Simulation summary

Li₃GeBO₅ (Pna2₁, No. 33) | r²SCAN | shear modulus: 63 GPa | Young's modulus: 158 GPa
Ba₃₁O₃₁HCl (I4mm, No. 107) | r²SCAN | shear modulus: 33 GPa | Young's modulus: 85 GPa
InP₂O₂N₃ (Cm, No. 8) | r²SCAN | shear modulus: 67 GPa | Young's modulus: 176 GPa
GaCuTiGe (Pmmm, No. 47) | r²SCAN | shear modulus: 57 GPa | Young's modulus: 149 GPa
Ga₄Pt₃Fe (R3, No. 146) | r²SCAN | shear modulus: 58 GPa | Young's modulus: 155 GPa
SnPbO₄ (Pbcn, No. 60) | r²SCAN | shear modulus: 67 GPa | Young's modulus: 176 GPa
Cd₃SF₄ (R3̄m, No. 166) | r2SCAN+rVV10 | shear modulus: 36 GPa | Young's modulus: 97 GPa
Ta₄CN₃ (Fmm2, No. 42) | r²SCAN | shear modulus: 233 GPa | Young's modulus: 569 GPa